Calculated properties

Within r²SCAN+U, with Gd³⁺ and U = 5 eV, Gd2CuO4 (space group Cmce) (U: 5, valence: 3) is found to have an energy position of the topmost occupied 4f state from r²SCAN+U of -5.2 eV and a position of the lowest unoccupied 4f level (r2SCAN+U) of 6.7 eV.
Within r²SCAN+U, with Sm³⁺ and U = 8 eV, Sm3CBi (space group Pm-3m) (U: 8, valence: 3) is found to have an energy position of the topmost occupied 4f state from r²SCAN+U of -8.0 eV and a position of the lowest unoccupied 4f level (r2SCAN+U) of 1.0 eV.
Within r²SCAN+U, with Eu³⁺ and U = 5 eV, NaEu(CO3)2 (space group R-3) (U: 5, valence: 3) is found to have an energy position of the topmost occupied 4f state from r²SCAN+U of -4.3 eV and a position of the lowest unoccupied 4f level (r2SCAN+U) of 1.4 eV.
KPrPdO3 (space group C2/m) (U: 5, valence: 3) was studied in r²SCAN+U, with Pr³⁺ and U = 5 eV, where its energy position of the topmost occupied 4f state from r²SCAN+U equals -2.2 eV and its position of the lowest unoccupied 4f level (r2SCAN+U) equals 3.7 eV.
Within r²SCAN+U, with Eu³⁺ and U = 5 eV, SrEuMgNbO6 (space group Cm) (U: 5, valence: 3) is found to have an energy position of the topmost occupied 4f state from r²SCAN+U of -4.3 eV and a position of the lowest unoccupied 4f level (r2SCAN+U) of 1.6 eV.
Within r²SCAN+U, with Yb²⁺ and U = 5 eV, Yb4Sb2O (space group I4/mmm) (U: 5, valence: 2) is found to have an energy position of the topmost occupied 4f state from r²SCAN+U of -0.9 eV.
SmMo2Al4 (space group I4/mmm) (U: 5, valence: 3) was studied in r²SCAN+U, with Sm³⁺ and U = 5 eV, where its energy position of the topmost occupied 4f state from r²SCAN+U equals -5.6 eV and its position of the lowest unoccupied 4f level (r2SCAN+U) equals 0.5 eV.
matlockite-type EuOCl (U: 5, valence: 3) was studied in r²SCAN+U, with Eu³⁺ and U = 5 eV, where its energy position of the topmost occupied 4f state from r²SCAN+U equals -4.0 eV and its position of the lowest unoccupied 4f level (r2SCAN+U) equals 1.8 eV.
YbBi2Te4 (space group R-3m) (U: 5, valence: 2) was studied in r²SCAN+U, with Yb²⁺ and U = 5 eV, where its energy position of the topmost occupied 4f state from r²SCAN+U equals -0.3 eV.